compound & system & method & remark & result \\
\hline
HCOOH(ads) → HCOO(ads) + H(ads) on Ru(10-15) at a C2H5 precoverage of 5.9 nm⁻² & cell cross-section 1.35 nm^2 & rev-vdW-DF2 & this method missed its lab check on clean surfaces' barriers; the layer rearranges into a lower form than its reference; the layer rearranges into a higher form than its reference, and a lower one may exist; the layer has a lower arrangement that the search missed; the search may have missed a lower arrangement of the layer & activation barrier for the back reaction starting from separately adsorbed products 1.40 eV \\
SiH3CH3(ads) → SiH2CH3(ads) + H(ads) on iPr-amd-precovered (1.3 nm⁻²) Co/Si-terminated CoSi(100) & 1.56 nm² cell, iPr-amd: N,N'-diisopropylacetamidinate & r²SCAN+rVV10//rev-vdW-DF2 & the same calculation in rev-vdW-DF2 missed its lab check on clean surfaces' barriers; the slab's lower magnetic state isn't used & activation barrier for the back reaction starting from separately adsorbed products 0.70 eV; transition-state energy referenced to the vapor-phase reactant -1.18 eV \\
decomposition of Si2H6* to SiH3SiH2* + H* on Ru/Si-terminated RuSi(110) in the CsCl structure type, preloaded with 14.4 Si/nm² & cell cross-section 0.97 nm^2 & RPBE//rev-vdW-DF2 & the surface itself rearranges & activation barrier for the back reaction starting from separately adsorbed products 1.28 eV \\
the reaction AlH(CH3)2* → AlH(CH3)* + CH3* on Al/Sc-terminated Al3Sc(111) precovered with 4.3 N(CH3)2 per nm² & 1.16 nm² cell & RPBE//rev-vdW-DF2 & the layer rearranges into a higher form than its reference, and a lower one may exist; the barrier may be far too high, as the path may not begin at the reactant's lowest pose; the surface itself rearranges & activation barrier for the back reaction starting from separately adsorbed products 2.00 eV \\
reaction H2* → 2 H* on Ni-terminated δ-Ni2Si(100) (axes b < a < c) precovered with 13.4 Si per nm² & cell cross-section 1.05 nm^2 & RPBE//rev-vdW-DF2 & the surface itself rearranges & activation barrier for the back reaction starting from separately adsorbed products 2.11 eV \\
H2O* → OH* + H* on Cp-precovered Mo(321) (2.4 Cp/nm²) & cell cross-section 1.67 nm^2 & RPBE//rev-vdW-DF2 & the layer rearranges into a lower form than its reference; the layer has a lower arrangement that the search missed & activation barrier for the back reaction starting from separately adsorbed products 2.11 eV \\
SiH3Cl* dissociation to SiH2Cl* + H* on the (10-12) face of Si-terminated NbSi2 carrying 3.9 N(CH3)2 per nm² & cell cross-section 1.53 nm^2 & optB88-vdW//rev-vdW-DF2 & the same calculation in rev-vdW-DF2 missed its lab check on clean surfaces' barriers; the layer rearranges into a higher form than its reference, and a lower one may exist & activation barrier for the back reaction starting from separately adsorbed products 0.87 eV \\
surface reaction H2(ad) → 2 H(ad) on Ir(211) with coadsorbed acetylacetonate (acac) at 2.2 nm⁻² & 1.82 nm² cell, acac: acetylacetonate & optB88-vdW//rev-vdW-DF2 & the same calculation in rev-vdW-DF2 missed its lab check on clean surfaces' barriers; the saddle is mainly another motion than the bond's breaking & activation barrier for the back reaction starting from separately adsorbed products 0.92 eV; transition-state energy referenced to the vapor-phase reactant 0.10 eV \\